According to r²SCAN+rVV10, FeNi2 (I4/mmm) has a density of states within about 0.2 eV of the Fermi level of 0.626 states/eV per atom, a mean Fermi velocity of 4.708 10⁵ m/s, a spin polarisation near the Fermi level of -52.01 % and a largest spin moment on one atom of 2.908 μB.